{"formula": "Ag2Au6Sn", "sg": "Imm2", "xc": "DFT-HSE06", "density of states within about 0.4 eV of the Fermi level [states/eV per atom]": 0.244, "energy of mixing from Au8Sn and Ag8Sn in the I4/mmm structure [meV/atom]": -31.15}
{"formula": "HoTl3(111) surface", "sg": "Pm-3m", "case": "5.4 Å slab", "xc": "DFT-PBEsol", "largest spin moment on one atom [μB]": 3.382}
{"formula": "La2Pd3AuAs4", "sg": "P-4m2", "case": "Au_Pd^× (4-fold site), relative to the pure elements, supercell of 30 atoms", "xc": "DFT-r2SCAN", "formation energy [eV]": 0.81}
{"formula": "Ni6SbTe2", "sg": "I4mm", "case": "(100) surface, 5.6 Å film", "xc": "DFT-PBEsol", "density of states within about 0.2 eV of the Fermi level [states/eV per atom]": 0.967}
{"formula": "In5AlAs6", "sg": "P-1", "xc": "rMS-RPBEl", "density of states within about 0.4 eV of the Fermi level [states/eV per atom]": 0.485}
{"formula": "Rh4NiSi2", "sg": "R-3m", "xc": "r²SCAN+rVV10", "density of states within about 0.4 eV of the Fermi level [states/eV per atom]": 0.731}
{"formula": "Nb10Se3O", "sg": "Amm2", "xc": "r²SCAN+D3(BJ)", "volume [Å³ per atom]": 17.9}
{"formula": "Li5AgV2S6Se2", "sg": "Cm", "xc": "HSEsol", "median energy of the optical transitions [eV]": 5.841}
{"formula": "Ta3Mo4Cr", "sg": "P4/mmm", "xc": "DFT-r2SCAN", "lattice constant a [Å]": 3.168, "lattice constant c [Å]": 12.68}
{"formula": "CsPbAs", "sg": "R3m", "case": "(010) surface, 10.9 Å film", "xc": "HISS", "calculated band gap [eV]": 1.03}
{"formula": "MgSc2Ir", "sg": "P4/mmm", "xc": "r²SCAN+SOC", "remark": "doubtful", "mean Fermi velocity [10⁵ m/s]": 4.263}
{"formula": "Rb2PdF6(111) surface", "sg": "Fm-3m", "case": "14.8 Å slab", "xc": "rev-vdW-DF2", "remark": "doubtful: it includes the strain energy of another functional's geometry", "surface energy [J/m²]": 0.19}